Calculated properties

crystal  symmetry  case  theory  remark  mean electron effective mass [electron masses]  expt.
Al$_3$Ga$_2$In$_2$As$_7$  I$\bar{4}$m2  -  DFT (r2SCAN)  -  0.08  -
AsAl$_2$BN$_4$  Cm  at 6 GPa  DFT-PBEsol  -  1.03  -
HfTiN2O  Cm  +1.12% shear strain between [100] and [010]  DFT-PBE  doubtful  1.42  -
Zn$_2$CdMgO$_4$  Amm2  +0.8% uniaxial strain along [010]  DFT-PBEsol  -  0.17  -
HfSiC$_2$  P3m1  -  optB88-vdW  doubtful  0.64  -
Ti$_2$N$_2$O  Cmc2$_1$  -  DFT-PBE  -  0.95  -
SnZrSrBaO$_6$  F$\bar{4}$3m  -  DFT-PBEsol  -  0.39  -
Li$_3$Te$_4$TaO$_{12}$  P1  -  GLLB-SC  -  1.34  -
KAs$_4$O$_6$I  P6/mmm  +1% biaxial strain in the (0001) plane  DFT-PBE  -  0.37  -
La4AgGaO8  C2/m  -  DFT-PBE  -  0.54  -
MgCd2Zn3O6  C222  -0.5% biaxial strain in the (010) plane  PBEsol+D3  -  0.12  -
HgMg$_2$SeTe$_2$  I$\bar{4}$m2  -  PBEsol+D3  -  0.10  -
Ti$_2$BiKO$_6$  Fm$\bar{3}$m  -  DFT-PBE  -  0.29  -
CsCuClI  P4/mmm  -  DFT-PBEsol  -  0.31  -
tantala  Pbam  -  DFT-PBEsol  -  0.69  -
Zr$_3$HfBa$_4$O$_{12}$  Im$\bar{3}$m  -  DFT-PBE  -  0.48  -
GaAgCs$_2$Cl$_6$  P$\bar{3}$m1  -  SCAN  -  0.79  -
Mo$_4$SeTe$_7$  Pm  -1.5% biaxial strain in the (001) plane  rev-vdW-DF2  doubtful  0.46  -
RbSbF6  R-3  on the lattice of RbAsF6  DFT (LDA)  -  0.81  -
AlLuO3  P3m1  -  MS2  -  0.36  -
AlGaIn2O6  R3, rhombohedral  -  mBJ  -  0.33  -
antifluorite lithium telluride  -  -  DFT-PBE  -  0.36  -
YAl3N4  Pm-3m  -  DFT (r2SCAN)  -  0.33  -
Hg$_2$Zn$_2$S$_3$Se  R3m  -  DFT-PBE  doubtful: the gap is so narrow that the bands may be inverted  0.04  -
PbCdSe2  R3m  -  revPBE  -  0.27  -
Ge$_3$Si$_{11}$  Imm2  -  DFT (r2SCAN)  -  0.28  -
SnSi$_6$C$_7$  R3m  -1% biaxial strain in the (0001) plane  DFT (r2SCAN)  -  0.40  -
Pb$_2$Cs$_2$Br$_3$I$_3$  Cmmm  +1.5% biaxial strain in the (010) plane, other dimensions held  DFT-PBEsol  -  0.17  -
willemite-II silicon nitride  -  -  GLLB-SC  -  0.67  Si3N4 (amorphous): electron mass 0.5 m_e (film, approximate value)
Na$_2$KSbI$_6$  P4/m  -  DFT-PBE  -  0.13  -
hafnium disulphide  P6$_3$mc  -  DFT (LDA)  -  0.59  -
SnZrPb$_2$O$_6$  Pmm2  -  DFT-PBE  -  0.47  -